{"compound": "MgZnSSe", "space_group": "Pm", "system": "I substitutional on Se (site 4 of 4), substituted fraction x = 1/8", "method": "HLE16", "net spin magnetic moment per cell [Bohr magnetons]": 1.001, "max. atomic spin moment ms [Bohr magnetons]": 0.192}
{"compound": "Ti4TaV3Si8", "space_group": "Pmm2", "system": "neutral Ti-site vacancy (site 3 of 4), supercell of 32 atoms", "method": "r2SCAN+SOC", "N(E) within ~0.4 eV of EF [states/eV per atom]": 0.595}
{"compound": "SnGeSSe3", "space_group": "Cm", "system": "two-dimensional structure, 1L", "method": "rVV10", "formation energy [eV/atom]": -0.12}
{"compound": "PdGeS3", "space_group": "Cmc2_1", "system": "two-dimensional structure, number of layers: 3", "method": "r2SCAN+rVV10", "remark": "doubtful: the cell may not be fully relaxed", "thickness d from the bottommost to the topmost atom [Å]": 28.95, "average interlayer spacing [Å]": 10.30}
{"compound": "YRu4As2P10", "space_group": "P1", "method": "DFT-r2SCAN", "N(E) within ~0.4 eV of EF [states/eV per atom]": 0.209, "enthalpy of mixing ΔH_mix from the Im-3 end members YRu4P12 and YRu4As12 [meV/atom]": 15.02}
{"compound": "Mg4Pt2Ga3", "space_group": "C2/m", "system": "(100) surface, 13.6 Å film", "method": "DFT-PBEsol", "vacuum work function [eV]": 3.15}
{"compound": "Zr6CoSn2", "space_group": "P-62m", "method": "DFT-HSE06", "N(E) within ~0.4 eV of EF [states/eV per atom]": 0.753}
{"compound": "Al3Sc6InGa2N12", "space_group": "P-1", "method": "rev-vdW-DF2", "remark": "doubtful: the cell isn't fully relaxed", "hole effective mass mh* harmonically averaged over directions [m₀]": 0.644, "enthalpy of mixing ΔH_mix from the P2/m end members AlSc2InN4 and AlSc2GaN4 [meV/atom]": 6.267}
{"compound": "Sr2FeO3", "space_group": "Immm", "system": "neutral Kr interstitial, 30-atom cell, from the pure elements", "method": "DFT-r2SCAN", "remark": "doubtful", "defect formation energy [eV]": 5.16}
{"compound": "CaY3", "space_group": "P6_3/mmc", "system": "Ba substitutional on Ca, substituted fraction x = 1/6", "method": "rMS-RPBEl", "N(E) within ~0.4 eV of EF [states/eV per atom]": 1.769}
{"compound": "In4AlGa3S6Se2", "system": "two-dimensional structure", "method": "DFT-r2SCAN", "electron affinity χ [eV]": 4.00}
{"compound": "CrF5", "space_group": "C2/c", "system": "neutral F-site vacancy (site 3 of 3), supercell of 36 atoms", "method": "HSE03", "theoretical gap between the highest occupied and lowest unoccupied levels [eV]": 1.527, "net spin magnetic moment per cell [Bohr magnetons]": 7, "max. atomic spin moment ms [Bohr magnetons]": 1.653}
{"compound": "La6PdPt3Ge4", "space_group": "C2", "method": "DFT-PBEsol", "formation energy [eV/atom]": -0.94}
{"compound": "PdFeTe2 (11-20) surface", "space_group": "P-3m1", "system": "8.0 Å slab", "method": "DFT (LDA)", "remark": "doubtful: it includes the strain energy of another functional's geometry", "γ_surf [J/m^2]": 0.85}
{"compound": "MgZn7S5Se3", "space_group": "P3m1", "system": "neutral Se vacancy (site 2 of 3), 48-atom cell", "method": "DFT-PBEsol", "theoretical largest spacing between adjacent energy levels near the Fermi level [eV]": 1.403, "theoretical gap between the highest occupied and lowest unoccupied levels [eV]": 1.403}
{"compound": "ThCu2P2", "space_group": "P-3m1", "method": "r2SCAN+SOC", "remark": "doubtful: it includes the strain energy of another functional's geometry", "formation energy [eV/atom]": -0.87}
{"compound": "MoNiCu", "space_group": "P-6m2", "system": "neutral Ni vacancy, 36-atom cell", "method": "DFT-r2SCAN", "N(E) within ~0.4 eV of EF [states/eV per atom]": 0.480}
{"compound": "RuRh3", "space_group": "I4/mmm", "system": "(100) surface, 5.7 Å film", "method": "DFT-PBEsol", "γ_surf [J/m^2]": 2.99}
{"compound": "Na4CoO4", "space_group": "P-1", "system": "neutral Na-site vacancy (site 1 of 4), supercell of 36 atoms", "method": "N12", "remark": "not the ground state", "net spin magnetic moment per cell [Bohr magnetons]": 15, "max. atomic spin moment ms [Bohr magnetons]": 2.837}
{"compound": "ScTa4Fe5", "space_group": "P4/mmm", "method": "HISS", "theoretical bandgap energy [eV]": 0.00}
{"compound": "SnGe2Si4", "space_group": "Imm2", "system": "neutral Sn-site vacancy (next to 4 Si), supercell of 28 atoms", "method": "DFT-PBEsol", "remark": "doubtful: a label or description may not fit the structure that was computed", "theoretical gap between the highest occupied and lowest unoccupied levels [eV]": 0.000}
{"compound": "SmVO4", "system": "slab cut parallel to the (101) plane, thickness: approx. 9 Å", "method": "HISS", "magnetic moment [μ_B/atom]": 0.83}
{"compound": "BaLaNi2As2", "space_group": "P-3m1", "system": "Sb substitutional on As, substituted fraction x = 1/8", "method": "DFT-r2SCAN", "length of lattice vector a [Å]": 4.178, "cell length c [Å]": 9.012, "mean dopant-site bond length (CN = 3) [Å]": 2.533, "relative change in volume per atom [%]": 2.082}
{"compound": "In2Ga3P3Sb2", "space_group": "Cm", "system": "neutral Sb on the Ga site (next to 4 P), 30-atom cell, chemical potentials of the pure elements", "method": "mBEEF", "remark": "doubtful: it includes the strain energy of another functional's geometry", "defect formation energy [eV]": 1.69}